Simulation summary

crystal; space group; case; functional; result
MgTaCo2 intermetallic; Fm-3m, cubic; at the lattice parameters of MgTaRu2; r2SCAN; "density of states within about 0.2 eV of the Fermi level 0.496 states/eV per atom; mean Fermi velocity 3.580 10⁵ m/s; spin polarisation near the Fermi level 36.27 %; shear modulus (Hill average) 73.45 GPa; Young's modulus (Hill average) 176.2 GPa; elastic constant C11 187.1 GPa"
Hf3PdNi2; P4/mmm; -; MACE-MPA-0 (machine-learned potential); bulk modulus 139 GPa
Sn4GeSe5; I4; -; MS2; mean electron mass 0.16 m_e
lutetium vanadium fluoride LuVF6; Fm-3m, cubic; -; TPSS; net moment 0.25 μB/atom